Calculations on Mg substituting for Cu at the (112)[1-10] symmetric tilt grain boundary in θ-CuAl2 (substituting for Cu 0.2 Å from the boundary plane, one solute atom per 0.83 nm²) with DFT-r2SCAN (remark: not checked against measurements) yield an E_seg vs. substitutional solute in bulk CuAl2 (E_seg < 0: segregation favored) of -0.45 eV.
Calculations on Si_Cu at the Al-terminated θ-CuAl2(001)/Ta-terminated WC-type TaN(0001) coincidence interface (substituting on the most compressed Cu site, one solute atom per 1.08 nm², matched at 3:15 surface cells, rotated by 15°, TaN strained by 0.1% and -3.7%) with DFT-r2SCAN (remark: not checked against measurements; an idealized interface, with no sites tried inside the TaN) yield an E_seg vs. substitutional solute in bulk CuAl2 (E_seg < 0: segregation favored) of -0.20 eV.